Calculated properties

Compound  Symmetry  System  Theory  Remark  Result
wurtzite ZnO  P63mc  Cu on Zn's site next to Na on Zn's site, charge 0, spin 1, about Cs symmetry, nucleus: Na with 4 O at 2.17 to 2.25 Å, part of the defect, 3.17 Å from the atom with the most spin  PBEsol on HSE06 geometries  -  ²³Na quadrupolar coupling constant CQ 1.32 MHz; N↑ − N↓ in the atom's Voronoi cell 0.003 electrons
a-In–Ga–Zn–O with cation ratio In:Ga:Zn = 2:1:2  -  O atom (bonded to 1 In, 1 Ga and 2 Zn; 3.56 Å from the defect) at interstitial H (charge -1; as a hydroxyl; nearest metals In at 2.7 Å, Zn at 2.7 Å, Zn at 2.7 Å, Ga at 2.9 Å and Zn at 3.0 Å)  r²SCAN  such values missed their lab check; a learned potential made the glass; metals trap two of the electrons, and in HSE06 such forms are almost never as stable as charge +1; includes a lasting rearrangement of the glass; the sign means little, as η is near 1  ¹⁷O quadrupole coupling C_Q (eQV_zz/h) -3.12 MHz; quadrupole asymmetry parameter η 0.90